First-principles data

At the r2SCAN+rVV10 level, BaCu2Te2 in Pnma (at 300 K) shows a grain-interior phonon thermal conductivity parallel to a at 100 nm grain size of 0.34 W/mK, a κL ∥ b (within one 100 nm grain) of 0.61 W/mK and a phonon thermal conductivity in the c direction inside one 100 nm grain of 0.46 W/mK.
At the r2SCAN+rVV10 and HSE06 level, rubidium copper trichloride (RbCuCl3) in #15 shows a largest ωLO among the polar modes of 307 cm⁻¹.
At the r2SCAN+U level, MnVF4 in #65 shows a F_vib(50 K) of 49 meV atom⁻¹, a F_vib(100 K) of 47 meV atom⁻¹, a F_vib(200 K) of 35 meV atom⁻¹, a F_vib(298 K) of 14 meV atom⁻¹, a F_vib(600 K) of -89 meV atom⁻¹ and a F_vib(1000 K) of -283 meV atom⁻¹.
At the r2SCAN+rVV10 and r2SCAN level, Ag2CdSiSe3S in Cm shows a C44 of 13.8 GPa, a C55 of 17.0 GPa, a C66 of 8.8 GPa, a C15 of 1.3 GPa, a C25 of 3.5 GPa and a C35 of 3.2 GPa.